cubic hafnium carbide (#225), Cr in an interstitial position | optB86b-vdW on r²SCAN geometries (remark: not checked against measurements) | dissolution energy of Cr, referenced to bulk Cr 6.95 eV
w-aluminum nitride, Li–Mg complex (Li_Al–Mg_Al), charge 0, spin 3/2, about Cs symmetry, nucleus: N with 3 Al at 1.89 to 1.92 Å and 1 Li at 2.12 Å, 3.46 Å from the atom with the most spin, mean of 2 alike | HSE06 | isotropic hyperfine parameter A_iso of ¹⁴N 6.29 MHz | dipolar hyperfine coupling T of ¹⁴N (A∥ = A_iso + 2T) 11.5 MHz | e²Qq/h (¹⁴N) 5.58 MHz | EFG asymmetry parameter η 0.01 | net unpaired spin inside the atomic Voronoi polyhedron 0.738 electrons | Ns↑ − Ns↓ in the atom's PAW sphere 0.016 electrons
monoclinic gallium(III) oxide, substitutional Pt impurity at the Ga site, charge 0, spin 1/2, on the Ga site with 6 O at a mean 2.00 Å, about C1 symmetry, nucleus: Ga with 6 O at 1.89 to 2.11 Å, 3.1 Å from the atom with the most spin | r²SCAN on HSE06 geometries (remark: the isotropic part lacks core polarization; in a test radical the isotropic part was over 25% off the all-electron value) | ⁶⁹Ga isotropic hyperfine coupling -22.7 MHz | axial hyperfine coupling constant b of ⁶⁹Ga (with A∥ = a + 2b) 0.75 MHz
rutile titanium dioxide (#136), F–F complex (F_O–F_O), charge 0, spin 1, about C2 symmetry, nucleus: F with 3 Ti at 2.12 to 2.14 Å, part of the defect, 4.06 Å from the atom with the most spin, mean of 2 alike | HSE06 (remark: in a test radical the isotropic part was over 25% off the all-electron value) | ¹⁹F hyperfine A-tensor eigenvalue with the smallest absolute value -0.48 MHz | principal value of A(¹⁹F) with the second-largest magnitude -0.52 MHz | largest-magnitude ¹⁹F HFC tensor principal component 0.97 MHz | core-polarisation correction to a_iso(¹⁹F) 0.03 MHz
monoclinic HfO2 (P21/c), Ca on Hf's site next to a vacancy of O, in its lowest form at each charge | r2SCAN (remark: not checked against measurements) | V_rel (q = -2, EF = VBM) 7.0 Å^3 | relaxation volume (charge state -2, electron reservoir at the CBM) 5.3 Å^3 | ∂E^f/∂ε_biax, (001) plane, tensile ε > 0, q = -2, EF = VBM -168 meV/% | dE^f/dε under [100] uniaxial tension, charge state -2, EF = EV -109 meV/%
an O vacancy near the interface of Al2O3 on In0.5Ga0.5As(110), 2.5 Å into the amorphous Al2O3 from interface 2, the lower (110) face of In0.5Ga0.5As against Al2O3, at a site bonded to 3 Al | r2SCAN (remark: one site in one model; one charge is only metastable; includes a wider rearrangement of the stack; not converged with the cell's size; a lower structure may be missing; the same calculation in HSE06 missed its lab check) | defect transition level (+2/+1) above EV of In0.5Ga0.5As 0.61 eV | defect transition level (+2/0) above EV of In0.5Ga0.5As -0.07 eV
In-Zn-O in the amorphous phase (In:Zn at. ratio 5:1), O atom (bonded to 3 In at 2.13 to 2.21 Å), defect-free, quenched sample 4 | r²SCAN with semicore states (remark: such values missed their lab check; a learned potential made the glass) | ¹⁷O quadrupolar coupling constant C_Q -2.22 MHz
otherwise clean adatom-terminated Ge(111)(2×2), reaction I* + H* → HI(g) (recombinative desorption) at an adatom and the nearest rest atom (Ge-I and Sn-H), 1.66 nm² cell | transition-state theory on rev-vdW-DF2//r²SCAN+rVV10 (remark: r2SCAN+rVV10 missed its lab check on barriers; the products lie above the transition state; the saddle may be that of another motion) | log10 of k in 1/s for the activated step at a temperature of 300 °C 7.0 | log10 of k in 1/s for the activated step at a temperature of 400 °C 7.9 | log10 of k in 1/s for the activated step at a temperature of 500 °C 8.6
aqueous equilibrium [Ge(H3SiO4)2(OH)2] + 2 H2O ⇌ [Ge(H3SiO4)2(OH)3(H2O)]⁻ + H⁺, ligand, in any protonation state: silicate | ωB97M-V/SMD//B3LYP-D4 with 12 explicit outer waters (remark: this method missed its lab check; the method's mean absolute error on like measurements is 1.6 log units) | pKa (25 °C) 6.1 | ΔrG° at 25 °C 34.7 kJ mol⁻¹
HZO (#7), F–Sc complex (F_O–Sc_Hf), polar orthorhombic phase, Hf and Zr in alternate (001) planes, charge +1, spin 1/2, on the O site with 2 Hf and 1 Zr at a mean 2.11 Å, about C1 symmetry, nucleus: O with 2 Zr at 2.16 to 2.27 Å and 1 Sc at 2.25 Å, with the most spin | HSE06 (remark: a lower, rearranged state exists) | atomic p spin population ρp (PAW sphere) 0.657 electrons
C substituting for Hf near the a-HfO2/a-SiO2 interface, 0.1 Å into the amorphous SiO2 from interface 2, at a site bonded to 7 O | HSE06 (remark: one site in one model; a metastable level; includes a wider rearrangement of the stack; not converged with the cell's size; this method missed its lab check; includes rebonding) | vertical defect level above the valence band edge of amorphous HfO2, charge state +1 to 0 2.49 eV | E(q = 0, geometry of q = +1) − E(q = 0, relaxed geometry) 1.82 eV | mass-weighted distortion ΔQ (+1/0) 7.6 amu^½ Å
cubic gallium arsenide, C–Li complex (C_As–Li_i), charge 0 | r2SCAN | mean Bader charge per atom for 3 Ga atoms lying 2.1 Å from the defect center 0.76 e | mean Bader charge per atom for 3 As atoms lying 3.1 Å from the defect center -0.82 e | q_Bader(Ga) for one atom 3.2 Å from the defect center 0.81 e | mean Bader charge per atom for 3 Ga atoms lying 3.7 Å from the defect center 0.63 e | mean Bader charge per atom for 4 As atoms lying 4.1 Å from the defect center -0.67 e | mean Bader charge per atom for 5 Ga atoms lying 5.4 Å from the defect center 0.66 e